Simulation summary

Formula; Method; Remark; Reaction barrier measured from the adsorbed reactant [eV]
elimination of the cyclopentadienyl ligand from surface-bound Al(CH3CH(CH2)CH3)2(cyclopentadienyl), leaving Al(CH3CH(CH2)CH3)2* and cyclopentadienyl* on the Al-terminated (10-11) face of Ni2Al3; rev-vdW-DF2; "this method missed its lab check; an adsorbate's ring lies on the surface, and has nearly left its metal"; 0.24